Compound, Symmetry, Case, Theory, Result
SnSi5N8, Pm, +6.75% shear strain between [010] and [001], LAK, directionally averaged hole effective mass (harmonic mean) 1.225 m0; median of the optical transition energies 10.50 eV
Si2CN4, "Aea2, #41", -4.5% biaxial strain in the (010) plane, GLLB-SC, electron effective mass 0.92 m0
ordered In0.25Al0.75Sb0.75As0.25, "P3m1, #156", +2% biaxial strain in the (11-20) plane, r2SCAN, unit cell dimension a 4.386 Å; c 14.61 Å; density 4.408 g/cm³; ⟨dNN⟩ 2.643 Å; minimum first-shell coordination distance d_min of Sb 2.676 Å; d_max from Sb to its first coordination shell 2.865 Å
Mn2CdO4, "Imma, #74", -, PET-OMat-S (machine-learned potential), K0 116 GPa